Simulation summary

formula	symmetry	theory	volumetric mass density [g/cm3]	cohesive energy (E_coh) [eV atom⁻¹]
LiSn₂N₃	Cmc2₁	r2SCAN	5.62	3.87